DFT results

[HSE06@PBE] GaInSe2 (Cm), 2D sheet, number of layers: 1: EA = 3.9 eV
[GGA-PBE] Pb2K2PSb (11-20) surface (P3m1), slab thickness = 8.9 Å: EA = 3.2 eV
[PBE+D4] Cd3F2Br4 (100) surface (I4/mmm), slab thickness = 16.2 Å: EA = 5.4 eV
[optB88-vdW] ZrHfO4 (100) surface (I-4m2), slab thickness = 4.0 Å: EA = 3.2 eV
[r²SCAN] chalcopyrite Ga2PAs (110) surface, slab thickness = 13.7 Å: EA = 4.3 eV
[RPBE] β-Sn3N4 (P63/m), (0001) surface, 3.4 Å film: EA = 4.4 eV
[revPBE+D3(BJ)] MgSbS3, 2D sheet: EA = 5.2 eV
[LDA] CaF2, (010) thin film, thickness ~8 Å, H replacing the outermost F atoms: EA = 2.7 eV
[LDA] Ga2TeSe (R3m), 2D sheet, number of layers: 1 (remark: doubtful): EA = 4.0 eV
[PBE0@PBE] Ca2SrF6, (110) thin film, around 10 Å thick, {111} surface in the parent cubic setting: EA = 0.8 eV
[SCAN] Li2NaRbO2 (100) surface (Pmn21), slab thickness = 3.4 Å: EA = 1.1 eV
[HSE06@PBE] W2Se3Te (C2/m), 2D sheet, 2-layer stack: EA = 3.1 eV
[AM05] Ga3SbTe6, 2D sheet (remark: doubtful): EA = 4.4 eV
[GGA-PBE] SnCdSeTe (R3m), (11-20) surface, 6.5 Å film: EA = 3.6 eV
[GGA-PBE] InGaSeTe, neutral Se-on-Te antisite in a sheet, 36-atom cell (remark: doubtful): EA = 4.6 eV
[GGA-PBEsol] AgInTe2 (100) surface (P-421m), slab thickness = 7.3 Å: EA = 4.3 eV
[LDA] GeSc2SeTe3 (100) surface (Imm2), slab thickness = 8.6 Å: EA = 4.5 eV
[PBE+D3(BJ)] GeP (C2/m), 2D sheet, 2-layer stack: EA = 4.2 eV
[LAK] rock-salt KH (110) surface, slab thickness = 7.9 Å: EA = 0.7 eV
[LDA] SnGeS2 (Pmc21), 2D sheet, 2-layer stack (remark: doubtful): EA = 4.2 eV
[r2SCAN+D3(BJ)] SnGeBi4Se8 (Cm), 2D sheet, number of layers: 1 (remark: doubtful: the k-points may have missed a band edge, or a crossing of bands): EA = 5.7 eV
[revPBE] Al2GaLi3O6 (100) surface (C2/m), slab thickness = 13.0 Å: EA = 2.3 eV
[GGA-PBEsol] InSb-I (110) surface, slab thickness = 13.9 Å: EA = 4.1 eV; vs measured: electron affinity 4.59 eV (single crystal, (110) face, photoelectric threshold minus gap)
[GGA-PBEsol] MgHg2S2Se (100) surface (I-4m2), slab thickness = 4.2 Å: EA = 4.1 eV